First-principles data

MACE-MPA-0 (machine-learned potential) predicts that VNiGa [I4mm, no. 107] has an elastic tensor component C44 of 108.5 GPa, a VRH Poisson's ratio of 0.307, a vL (polycrystal) of 5.642 km s⁻¹, a transverse wave speed cT in a polycrystalline solid of 2.978 km s⁻¹ and a θD^el of 424.4 K.